First-principles data

rev-vdW-DF2 gives the band of the symmetric C-H stretch of CH3 bonded to Si (9 modes per cell) on Si(111) slab bearing a single chemisorbed CH3 on every top-layer atom (1.2 nm² supercell) (remark: not checked against measurements) an out-of-plane IR intensity per cell of 22 km/mol.